DFT results

According to r²SCAN+rVV10, monoclinic SnGeSeTe (Pm) has a lattice constant a of 4.726 Å, a lattice constant b of 4.106 Å, a cell length c of 11.49 Å, a calculated density of 5.928 g cm⁻³, an average nearest-neighbor distance ⟨d_NN⟩ of 2.673 Å and a β angle of the conventional unit cell of 90.98 deg.